TiN(100) (clean surface), reaction RuO4 → RuO3* + O* at a full inhibitor layer of pyrrole (bound by pyrrole → C4H4N* + ½ H2; 3.9 per nm²), less one molecule per cell,, slab cell with a surface area of 1.78 nm² / optB88-vdW//r2SCAN+rVV10 (remark: not checked against measurements; an unconfirmed saddle; the inhibitors move aside, over an unknown barrier) / E$_{TS}$ − E(separated reactants): -4.85 eV / ΔE‡ shift of the TS level by the inhibitor (inhibited − uninhibited, best site on each): 1.22 eV
bare Mo(110), reaction MoCl5 → MoCl4* + Cl* at a full inhibitor layer of CF3COOH (bound by CF3COOH → C2OF3* + O* + ½ H2; 3.9 per nm²), less one molecule per cell,, 1.54 nm² cell / optB88-vdW//r2SCAN+rVV10 (remark: not checked against measurements; from a constrained structure, not a true saddle; the inhibitors move aside, over an unknown barrier) / E$_{TS}$ − E(separated reactants): -1.54 eV / E$_{TS}$ − E$_{IS}$, with the adsorbed state as initial state (IS): 0.24 eV
amorphous Si$_{3}$N$_{4}$ surface with 4.3 NH$_{2}$ nm⁻² and 4.3 NH nm⁻², reaction [C5HF6O2]* + MoCl5 → Cl* + [C5HF6O2]MoCl4 at a full inhibitor layer of hexafluoroacetylacetone (enol) (bound by Hhfac + NH2* → C5HO2F6* + NH3; 1.7 per nm²), less one molecule per cell,, slab cell with a surface area of 1.16 nm² / rev-vdW-DF2//r2SCAN+rVV10 (remark: not checked against measurements; a higher saddle may lie on the way; its edge-sharing tetrahedra may be unusually reactive; one patch of a glass that a learned potential made; other bonds change too; the slab has a lower form) / E$_{TS}$ − E(separated reactants): 0.90 eV / E$_{TS}$ − E$_{IS}$, with the adsorbed state as initial state (IS): 1.98 eV
Ru (0001), bare, reaction HfCp(NMe2)3 → C11H22HfN3* + H* (by C-H scission; HfCp(NMe2)3 = (cyclopentadienyl)tris(dimethylamido)hafnium) at a full inhibitor layer of iodoethane (bound by EtI → C2H4* + I* + ½ H2; 2.5 per nm²), less one molecule per cell,, slab cell with a surface area of 1.57 nm² / rev-vdW-DF2//r2SCAN+rVV10 (remark: not checked against measurements) / E$_{TS}$ − E(separated reactants): -0.81 eV / E$_{TS}$ − E$_{IS}$, with the adsorbed state as initial state (IS): 0.97 eV / ΔE‡ shift of the TS level by the inhibitor (inhibited − uninhibited, best site on each): 1.53 eV / reaction energy from the separated reactants to the adsorbed products: -1.41 eV